Crystal & Space group & Functional & Remark & Highest phonon wavenumber at q = 0 (without LO–TO splitting) [cm-1] \\
\hline
BeCd2S2Se & P3m1 & DFT (PBE) & without LO-TO splitting & 589 \\